Calculated properties

regular Si-Si bond with added 2 F near the interface of SiO₂ on Si₀.₇₅Ge₀.₂₅(001) strained to Si, 1.5 Å into the Si0.75Ge0.25 from interface 1
functional: HISS
remark: one site in one model; one charge is only metastable; includes a wider rearrangement of the stack; its depth differs with its charge; the same calculation in HSE06 missed its lab check
thermodynamic charge-state transition energy (+2/0) from the valence band top of Si₀.₇₅Ge₀.₂₅: -0.19 eV
thermodynamic charge-state transition energy (+1/0) from the valence band top of Si₀.₇₅Ge₀.₂₅: -0.49 eV

Si vacancy near the interface of a HfO₂/SiO₂ bilayer on Si₀.₇₅Ge₀.₂₅(001) strained to match Si, 1.6 Å into the Si0.75Ge0.25 from interface 4, the lower (001) face of Si0.75Ge0.25 against SiO2, at a site bonded to 4 Si
functional: TASK
remark: one site in one model; one charge is only metastable; includes a wider rearrangement of the stack; the same calculation in HSE06 missed its lab check
thermodynamic charge-state transition energy (-1/-2) from the valence band top of Si₀.₇₅Ge₀.₂₅: 0.91 eV

Zn on Si's site near the interface of pseudomorphic Si0.75Ge0.25 on Si(001), 2.0 Å into the Si from interface 1, at a site bonded to 4 Si
functional: r²SCAN
remark: one site in one model; one charge is only metastable; a charge may be bound only by the small cell; the same calculation in HSE06 missed its lab check
thermodynamic charge-state transition energy (+1/0) from the valence band top of Si₀.₇₅Ge₀.₂₅: -0.23 eV